DFT results

cubic ordered Rb₀.₅K₀.₅I in Fm3̄m | r²SCAN+rVV10 | volumetric mass density 3.93 g/cc | formation energy ΔE_cp relative to the most competing phases 25 meV per atom | cohesive energy per atom 2.84 eV atom⁻¹
orthorhombic KHCl₂ in Pnnm | r²SCAN+rVV10 | volumetric mass density 1.70 g/cc | formation energy ΔE_cp relative to the most competing phases 35 meV per atom | cohesive energy per atom 2.93 eV atom⁻¹
tetragonal lanthanum copper aluminum silicide (LaCuAl₄Si₂) in P4/mmm | PBEsol | volumetric mass density 4.30 g/cc | total DOS at the Fermi energy 0.41 per eV per atom
cubic sodium silver telluride (NaAgTe₆) in Pm3̄m | r²SCAN+rVV10 | volumetric mass density 6.40 g/cc | formation energy ΔE_cp relative to the most competing phases 41 meV per atom | cohesive energy per atom 2.63 eV atom⁻¹ | total DOS at the Fermi energy 0.36 per eV per atom
KW3O9 in P6/mmm | r2SCAN | volumetric mass density 6.78 g/cc | formation energy ΔE_cp relative to the most competing phases 8 meV per atom | cohesive energy per atom 6.23 eV atom⁻¹ | total DOS at the Fermi energy 0.11 per eV per atom
GdIrH2 in Cmcm | r2SCAN | volumetric mass density 11.67 g/cc | formation energy ΔE_cp relative to the most competing phases 3 meV per atom | cohesive energy per atom 4.67 eV atom⁻¹ | total DOS at the Fermi energy 0.10 per eV per atom
hexagonal intermetallic Mg₆NiGa₂ in P6̄2m, spin-unpolarized | r2SCAN | volumetric mass density 3.43 g/cc | cohesive energy per atom 2.43 eV atom⁻¹ | total DOS at the Fermi energy 0.391 per eV per atom
ZrNbGaC in P-6m2 | r2SCAN | volumetric mass density 7.09 g/cc | formation energy ΔE_cp relative to the most competing phases 33 meV per atom | cohesive energy per atom 6.36 eV atom⁻¹ | total DOS at the Fermi energy 0.33 per eV per atom